Task: estimate the PBEsol result for the (110) facet of HfNbMn2 (space group P4/mmm, #123) (8.7 Å film).
Answer: theoretical band gap 0.0 eV

Q: What does PBEsol0 give for CaLaGaS4 (space group P21/m)?
A: The theoretical band gap is 3.0 eV.

Q: What does r2SCAN give for Co6BSnPb (space group F-43m, #216)?
A: The theoretical band gap is 0.0 eV.

Task: estimate the HSE06 result for a thin (110)-oriented layer of Zr3Fe2Cu (about 9 Å thick, with Au for the outermost Cu).
Answer: theoretical band gap 0.0 eV

Q: What does HISS+SOC give for hexagonal Pd2Ge (space group P-62m)?
A: The theoretical band gap is 0.0 eV.

Q: What does HSE06 give for the (100) facet of GeSiCSn (space group Pmm2, #25) (12.6 Å film)?
A: The theoretical band gap is 0.0 eV.

Q: What does r2SCAN+D4 give for Ba2CuSi2O7 (space group P-421m)?
A: The theoretical band gap is 1.3 eV.

Task: estimate the HSE06 result for a thin (001)-oriented layer of Rh2B (about 8 Å thick, with Pd for the outermost Rh).
Answer: theoretical band gap 0.0 eV